Q: What does DFT-HSE06 give for CuBa2Fe2N3 in C2/c?
A: The mean distance between the copper site and the 2 closest atoms is 1.888 Å.

Q: What does DFT-r2SCAN give for CuNiO$_{2}$ in C2/c?
A: The mean distance between the copper site and the 2 closest atoms is 1.832 Å.

Q: What does r2SCAN+D3(BJ) give for CuNbS$_{3}$ in P2$_{1}$/m?
A: The mean distance between the copper site and the 2 closest atoms is 2.275 Å.